Within r2SCAN+rVV10, the band of the antisymmetric Ru-S stretch of S bonded to C and three Ru (one mode per cell) at the reacting site after the step EtSH → SEt* + H* (EtSH dissociates at a bond to H) on bare Ru(0001) (1.0 nm² cell) (remark: such values missed their lab check in r2SCAN+rVV10; the product may have lower forms) is found to have a harmonic wavenumber of 308 cm-1 and a harmonic wavenumber with D in place of H of 303 cm-1.
An ordered monolayer of the alkyne C12H5F17 (Ge-H* + R-C≡CH → Ge-CH=CHR*, R = 1H,1H,2H,2H-perfluorodecyl) on H:Ge(100)-(2×1) with one Ge–H bond per dimer atom (3.13 molecules per nm², 2 per cell) was studied in BEEF-vdW on rev-vdW-DF2 geometries (remark: not checked against measurements), where its reaction energy per molecule (from the uncoated surface and the gas, negative if favourable) equals -2.61 eV.
Within DFT (r2SCAN), Ga2O3 [C2/m] (β-gallia-type structure, axes b < c < a, β = 104°, in tension along [101], other stresses relaxed) (remark: not checked against measurements) is found to have an engineering tensile strain at the peak stress of 10.9 %.
one molybdenum atom on an unsupported 1H-phase MoSe<sub>2</sub> monolayer with one selenium vacancy on the upper side was studied in rev-vdW-DF2 on r2SCAN+rVV10 geometries (remark: not checked against measurements; the top is a crossing of two electronic states; from below, a trap on the path costs more to leave; assumes that the spin changes freely; this method shows no barrier at that structure), where its barrier to pass through the sheet from where it lands (from below) equals -0.02 eV.